Task: estimate the r2SCAN result for monoclinic Pd₈PTe₂ [C2/m, #12].
Answer: number of 4d electrons per palladium atom in filled states 9.3, normalized first moment of the occupied Pd 4d projected density of states about E_F -3.01 eV, number of 3p electrons per phosphorus atom in filled states 3.4, normalized first moment of the occupied P 3p projected density of states about E_F -5.47 eV, number of 5s electrons per tellurium atom in filled states 1.7 and normalized first moment of the occupied Te 5s projected density of states about E_F -12.65 eV

Q: What does r2SCAN+rVV10 give for triclinic Ba₈Pd₂As (barium palladium arsenide) [P-1, #2]?
A: The number of 5p electrons per barium atom in filled states is 6.0, the normalized first moment of the occupied Ba 5p projected density of states about E_F is -14.43 eV, the number of 4d electrons per palladium atom in filled states is 9.7, the normalized first moment of the occupied Pd 4d projected density of states about E_F is -2.74 eV, the number of 4s electrons per arsenic atom in filled states is 1.9 and the normalized first moment of the occupied As 4s projected density of states about E_F is -10.09 eV.

Task: estimate the r2SCAN result for tetragonal NbVMo₄ intermetallic [P4/mmm, #123].
Answer: number of 4d electrons per niobium atom in filled states 4.2, normalized first moment of the occupied Nb 4d projected density of states about E_F -2.43 eV, number of 3d electrons per vanadium atom in filled states 3.8, normalized first moment of the occupied V 3d projected density of states about E_F -1.77 eV, number of 4d electrons per molybdenum atom in filled states 5.2 and normalized first moment of the occupied Mo 4d projected density of states about E_F -2.48 eV

Task: estimate the r2SCAN result for Ti3PtC [Cmcm].
Answer: number of 3d electrons per titanium atom in filled states 2.8, normalized first moment of the occupied Ti 3d projected density of states about E_F -2.12 eV, number of 5d electrons per platinum atom in filled states 8.9, normalized first moment of the occupied Pt 5d projected density of states about E_F -4.10 eV, number of 2p electrons per carbon atom in filled states 3.4 and normalized first moment of the occupied C 2p projected density of states about E_F -3.41 eV

Task: estimate the r2SCAN+rVV10 result for triclinic C₆H₁₆F₂N₂O₆SU [P-1, #2].
Answer: number of 5f electrons per uranium atom in filled states 2.6, band center ε_5f − E_VBM of occupied U states -1.62 eV, number of 2p electrons per carbon atom in filled states 3.0, band center ε_2p − E_VBM of occupied C states -3.84 eV, number of 2p electrons per oxygen atom in filled states 4.7 and band center ε_2p − E_VBM of occupied O states -2.31 eV

Q: What does r2SCAN give for cubic NiZnGe (nickel zinc germanide) [F-43m, #216]?
A: The number of 4p electrons per germanium atom in filled states is 3.3 and the normalized first moment of the occupied Ge 4p projected density of states about E_F is -3.53 eV.

Task: estimate the r2SCAN+rVV10 result for monoclinic C₂H₈CaO₆P₂ [C2/c, #15].
Answer: number of 1s electrons per hydrogen atom in filled states 0.6, band center ε_1s − E_VBM of occupied H states -4.51 eV, number of 2p electrons per carbon atom in filled states 3.6, band center ε_2p − E_VBM of occupied C states -3.52 eV, number of 3p electrons per phosphorus atom in filled states 1.2 and band center ε_3p − E_VBM of occupied P states -4.61 eV

Task: estimate the r2SCAN result for CrRu4Al3 [I4/mmm].
Answer: number of 3d electrons per chromium atom in filled states 4.9, normalized first moment of the occupied Cr 3d projected density of states about E_F -2.82 eV, number of 4d electrons per ruthenium atom in filled states 7.5, normalized first moment of the occupied Ru 4d projected density of states about E_F -2.49 eV, number of 3p electrons per aluminum atom in filled states 2.0 and normalized first moment of the occupied Al 3p projected density of states about E_F -3.75 eV

Q: What does r2SCAN give for trigonal CoCu₃Ga₆ intermetallic [P3m1, #156]?
A: The number of 4p electrons per gallium atom in filled states is 2.3 and the normalized first moment of the occupied Ga 4p projected density of states about E_F is -4.43 eV.

Task: estimate the r2SCAN+U result for monoclinic Cs₃CuCd₂F₉ (cesium copper cadmium fluoride) [C2/m, #12].
Answer: number of 2p electrons per fluorine atom in filled states 5.8 and band center ε_2p − E_VBM of occupied F states -2.18 eV

Task: estimate the r2SCAN result for monoclinic Al₃O₄F [Cc, #9].
Answer: number of 3p electrons per aluminum atom in filled states 0.6, band center ε_3p − E_VBM of occupied Al states -4.09 eV, number of 2p electrons per oxygen atom in filled states 5.2, band center ε_2p − E_VBM of occupied O states -2.59 eV, number of 2p electrons per fluorine atom in filled states 5.6 and band center ε_2p − E_VBM of occupied F states -5.67 eV

Q: What does r2SCAN give for Yb4Zr3O12 [P1]?
A: The number of 2p electrons per oxygen atom in filled states is 4.9 and the band center ε_2p − E_VBM of occupied O states is -2.61 eV.

Task: estimate the r2SCAN+rVV10 result for Cs4Au2HBr [P2/m].
Answer: number of 5p electrons per cesium atom in filled states 6.0, band center ε_5p − E_VBM of occupied Cs states -8.25 eV, number of 5d electrons per gold atom in filled states 10, band center ε_5d − E_VBM of occupied Au states -1.96 eV, number of 1s electrons per hydrogen atom in filled states 1.6 and band center ε_1s − E_VBM of occupied H states -0.22 eV

Task: estimate the r2SCAN+rVV10 result for monoclinic Tl₃La₂BiTe₆ (thallium lanthanum bismuth telluride) [C2/m, #12].
Answer: number of 6s electrons per bismuth atom in filled states 2.0, band center ε_6s − E_VBM of occupied Bi states -11.12 eV, number of 6p electrons per bismuth atom in filled states 2.5, number of 5s electrons per tellurium atom in filled states 1.7, band center ε_5s − E_VBM of occupied Te states -10.64 eV and number of 5p electrons per tellurium atom in filled states 4.4

Task: estimate the r2SCAN result for tetragonal Mg₃In₂Bi intermetallic [P4/mmm, #123].
Answer: number of 6p electrons per bismuth atom in filled states 3.9 and normalized first moment of the occupied Bi 6p projected density of states about E_F -3.22 eV

Task: estimate the r2SCAN result for orthorhombic ScZr₃Fe intermetallic [Pnma, #62].
Answer: number of 3d electrons per scandium atom in filled states 1.8, normalized first moment of the occupied Sc 3d projected density of states about E_F -1.25 eV, number of 4d electrons per zirconium atom in filled states 3.1, normalized first moment of the occupied Zr 4d projected density of states about E_F -1.54 eV, number of 3d electrons per iron atom in filled states 6.9 and normalized first moment of the occupied Fe 3d projected density of states about E_F -1.84 eV